Calculated properties

Formula & System & Method & Remark & Result \\
\hline
O interstitial near the Al2O3/GaN(0001) interface & 0.0 Å into the GaN from interface 2, the N face, (000-1), of GaN against Al2O3, bonded to 3 Ga at charge +2, bonded to 3 Al at charge -2 & HSE06 & one site in one model; a metastable level; includes a wider rearrangement of the stack; the defect moves or rebonds away from this site; its depth differs with its charge; this method missed its lab check & E(+1/0) − E_V, with E_V of amorphous Al2O3 2.39 eV; (+1/0) charge transition level below the CBM of amorphous Al2O3 3.04 eV \\
C_i near the Al2O3/4H-SiC(0001) interface & d = 5.4 Å into 4H-SiC, interface 2, 4H-SiC (000-1) (C face)/Al2O3, q = +2: bonded to 1 C + 2 Si, q = -2: bonded to 4 Si & HSE06 & one site in one model; its depth differs with its charge; this method missed its lab check & E(0/-1) − E_V, with E_V of amorphous Al2O3 5.18 eV; (0/-1) charge transition level below the CBM of amorphous Al2O3 0.26 eV \\